rev-vdW-DF2 predicts that Mo(HBr)(NH2)Br2_ads → Mo(NH2)Br2_ads + HBr_ads on Mo2N(001) (β phase, Mo/N surface termination) has a molybdenum-bromine distance in the activated complex (bond being broken) of 3.40 Å, an abs(ν_imag) at the TS, rigid slab of 56 cm-1, a total net Bader charge of the adsorbed species in the TS geometry of -0.85 e and a ΔE_ZPE‡ for the forward reaction of -0.02 eV.